Simulation summary

1. C (Fd-3m), vacancy of C next to a vacancy of C, charge -1, spin 1/2, about Cs symmetry, nucleus: C with 3 C at 1.49 to 1.51 Å, 3.04 Å from the atom with the most spin, mean of 2 alike: PBEsol on HSE06 geometries (remark: may be spin-contaminated) isotropic ¹³C hyperfine coupling a -98.1 MHz, axial ¹³C hyperfine coupling b (A∥ = a + 2b) -26.3 MHz, net spin on the atom (in its Voronoi cell) -0.246 electrons
2. 4H-CSi, Be-on-Si substitution paired with a Sc-on-Si substitution, 4H polytype, charge 0, spin 1/2, on the quasi-cubic site of Si and the quasi-cubic site of Si, about C1 symmetry, nucleus: C with 4 Si at 1.88 to 1.89 Å, 2.88 Å from the atom with the most spin: hybrid DFT (HSE06) isotropic ¹³C hyperfine coupling a 12.9 MHz, axial ¹³C hyperfine coupling b (A∥ = a + 2b) 3.67 MHz, net spin on the atom (in its Voronoi cell) 0.034 electrons, net s spin on the atom (in its PAW sphere) 0.002 electrons, net p spin on the atom (in its PAW sphere) 0.019 electrons